DFT results

r2SCAN+rVV10 run on thiospinel CuIr2S4 (Fd-3m), (111) surface finished: surface energy per unit area = 1.3 J m-2